{"compound": "Al2AsGaP2", "space_group": "Imm2", "method": "PBEsol", "volume [Å³ per atom]": 21}
{"compound": "Li2Nb4O11", "space_group": "C2/m", "method": "PBEsol", "volume [Å³ per atom]": 14}
{"compound": "InCu7O4", "space_group": "C2/m", "system": "+1.5% biaxial strain in the (001) plane", "method": "r2SCAN", "volume [Å³ per atom]": 14}
{"compound": "CSnZr2 MAX phase", "method": "revPBE", "volume [Å³ per atom]": 18}